1. wurtzite aluminum nitride, Y(Al)–Va(N) pair, charge -1, spin 1, about Cs symmetry, nucleus: N with 4 Al at 1.86 to 1.95 Å, 3.65 Å from the atom with the most spin, mean of 2 alike: HSE06 (remark: the ground state is unsure) isotropic ¹⁴N hyperfine coupling a 12.9 MHz, axial ¹⁴N hyperfine coupling b (A∥ = a + 2b) 1.27 MHz, quadrupole coupling eQVzz/h of ¹⁴N 0.13 MHz, field-gradient asymmetry η 0.67, net spin on the atom (in its Voronoi cell) 0.060 electrons, net s spin on the atom (in its PAW sphere) 0.009 electrons